Calculated properties

* C10H12N2O4S (space group No. 2): r2SCAN+rVV10 C24 -1.2 GPa, C25 -1.4 GPa, C26 2.2 GPa, C34 -0.2 GPa, C35 -14.3 GPa, C36 2.4 GPa
* Sc2Cu2Zn15 (space group R-3m): DFT (r2SCAN) C11 176 GPa, C12 70.7 GPa, C13 61.7 GPa, C33 184 GPa, C44 46.0 GPa, C14 -4.1 GPa
* AcNiRuO6 (space group No. 149): r2SCAN+U shifted to the HSE06 gap computed onset energy in excess of the band gap E_g 0.01 eV, direct absorption onset at α = 10 μm⁻¹ 2.60 eV, α_dir(589 nm) 0.00 per μm, maximum theoretical PV efficiency for a 0.5-micrometer-thick absorber (direct absorption only) 17.0 %
* TiNi6Zn (space group P4/mmm): DFT (r2SCAN) spectral reflectance R(λ) at 450 nm 68 %, spectral reflectance R(λ) at 550 nm 68 %, spectral reflectance R(λ) at 633 nm 67 %, spectral reflectance R(λ) at 650 nm 67 %
* Cs4AgI3 (space group Cmmm): r2SCAN+rVV10 density of states effective mass for electrons 2.4 m_e, CB effective density of states at 300 K 9.2e+19 per cm³, energy separation between the two lowest conduction bands 0.30 eV, m_h 4.1 m_e, density-of-states mass m_d* for holes 6.6 m_e, N_V (300 K) 4.3e+20 per cm³
* La2Zn5Ge (space group Cmcm): DFT (r2SCAN) (remark: metallic, and in good metals electrons carry most of the heat) Pugh's ductility index (B/G) 1.68, longitudinal wave velocity 4.42 km/s, S-wave velocity V_S 2.55 km/s, average acoustic velocity 2.83 km/s, T_Debye 308 K, glass limit of κ_lat 0.71 W/(m K)
* Ca2Pd6Sb3 (space group No. 189): DFT (r2SCAN) main component V_zz of the EFG tensor at Ca 0.98 ×10²¹ V/m², η of the EFG at Ca 0.00, Ca NQCC (absolute value) 0.966 MHz, Ca NQR frequency ν_NQR (highest line) 0.207 MHz, main component V_zz of the EFG tensor at Sb 2.62 ×10²¹ V/m², η of the EFG at Sb 0.32
* ordered Mg2In2.5Ga0.5 (space group No. 123): DFT (r2SCAN) ρ × λ (worst axis) 13.5 ×10⁻¹⁶ Ω m²
* Zr2Pd2GaSb (space group I-42d): DFT (r2SCAN) main component V_zz of the EFG tensor at Zr 2.61 ×10²¹ V/m², η of the EFG at Zr 1, Zr NQCC (absolute value) 11.1 MHz, Zr NQR frequency ν_NQR (highest line) 2.94 MHz, main component V_zz of the EFG tensor at Ga -0.97 ×10²¹ V/m², η of the EFG at Ga 0.00
* Ti2VO4 (space group No. 43): hybrid DFT (HSE06) computed E_g (direct) 1.58 eV
* Sc2NiSi2 (space group P4/mbm): DFT (r2SCAN) spectral reflectance R(λ) at 450 nm 48 %, spectral reflectance R(λ) at 550 nm 51 %, spectral reflectance R(λ) at 633 nm 51 %, spectral reflectance R(λ) at 650 nm 50 %
* Mg4CuIn (space group C2/c): DFT (r2SCAN) N(E_F) 0.33 per eV per atom
* TlWH2Cl8 (space group No. 2): r2SCAN+U+rVV10 shifted to the HSE06 gap refractive index n at 19° from [100] (λ = 589 nm) 2.17, index of refraction at 589 nm for light polarized 9° from the c-axis 2.33, index of refraction at 35° to the b-axis for a wavelength of 589 nm 2.43
* Sc2Pt2CuZn (space group Ibam): DFT (r2SCAN) mean atomic volume 17.0 Å3/atom
* C15H10CsNO4 (space group No. 4): r2SCAN+rVV10 Pugh's ductility index (B/G) 2.71, longitudinal wave velocity 3.39 km/s, S-wave velocity V_S 1.68 km/s, average acoustic velocity 1.89 km/s, T_Debye 261 K, glass limit of κ_lat 0.81 W/(m K)
* AgPdPtF6 (space group P42nm): hybrid DFT (HSE06) computed band gap 1.25 eV
* C24H16Cd2N14O6 (space group No. 2): r2SCAN+rVV10 Pugh's ductility index (B/G) 3.19, longitudinal wave velocity 3.30 km/s, S-wave velocity V_S 1.55 km/s, average acoustic velocity 1.75 km/s, T_Debye 237 K, glass limit of κ_lat 0.74 W/(m K)
* NaBiSi2O6 (space group C2/c): r2SCAN shifted to the HSE06 gap refractive index n at 34° from [100] (λ = 589 nm) 1.79, refractive index along the b axis at 589 nm 1.80, index of refraction at 589 nm for light polarized 47° from the c-axis 1.88
* Sc2CoP (space group No. 11): DFT (r2SCAN) mean atomic volume 16.4 Å3/atom
* CaNi2O4 (space group No. 15): r2SCAN+U magnetization M 0.00 Bohr magnetons per atom
* C26H22N4O10Zn2 (space group P-1): r2SCAN+rVV10 C45 9.5 GPa, C46 1.5 GPa, C56 -0.1 GPa
* GdY2N3 (space group No. 164): DFT (r2SCAN) shortest Y–N distance 2.45 Å, shortest Gd–N distance 2.48 Å
* Zr2Pd2Au (space group No. 63): DFT (r2SCAN) modulus of rigidity 49.8 GPa, modulus of elasticity in tension 134 GPa, transverse contraction ratio 0.35, mass density 10.7 g/cm^3, bulk modulus (K) 150 GPa, universal anisotropy index A^U 0.20
* Y3Ir2PtIn3 (space group P-62m): DFT (r2SCAN) N(E_F) 0.57 per eV per atom
* VMnRuGe (space group F-43m): DFT (r2SCAN) average Bader charge of V 1.07 e, average Bader charge of Mn -0.01 e, average Bader charge of Ru -0.94 e, average Bader charge of Ge -0.12 e
* Ba2PdCl6 (space group P21/c): r2SCAN+rVV10 main component V_zz of the EFG tensor at Ba 6.06 ×10²¹ V/m², η of the EFG at Ba 0.44, Ba NQCC (absolute value) 34.6 MHz, Ba NQR frequency ν_NQR (highest line) 17.8 MHz
* C3H7O5P (space group No. 14): hybrid DFT (HSE06) computed E_g (direct) 7.03 eV, computed band gap including spin-orbit coupling 6.91 eV
* Cr3Cl5F (space group Cmmm): r2SCAN+U+rVV10 Cr 3d orbital occupancy per atom 4.5, centroid of the occupied Cr 3d PDOS (E_VBM = 0) -1.75 eV, Cl 3p orbital occupancy per atom 5.5, centroid of the occupied Cl 3p PDOS (E_VBM = 0) -3.95 eV, F 2p orbital occupancy per atom 5.7, centroid of the occupied F 2p PDOS (E_VBM = 0) -5.69 eV
* MnRu4Ga3 (space group No. 139): DFT (r2SCAN) largest sphere-integrated spin magnetic moment 3.11 Bohr magnetons
* ScW2Tc3 (space group P4/mmm): DFT (r2SCAN) spectral reflectance R(λ) at 450 nm 63 %, spectral reflectance R(λ) at 550 nm 62 %, spectral reflectance R(λ) at 633 nm 65 %, spectral reflectance R(λ) at 650 nm 64 %
* LaZrCu (space group No. 63): DFT (r2SCAN) enthalpy of formation -0.04 eV atom⁻¹
* Sr3Ni3Ga8 (space group No. 71): DFT (r2SCAN) CIE 1976 lightness 78, CIE a* 1, color parameter b* 4, chroma C* 4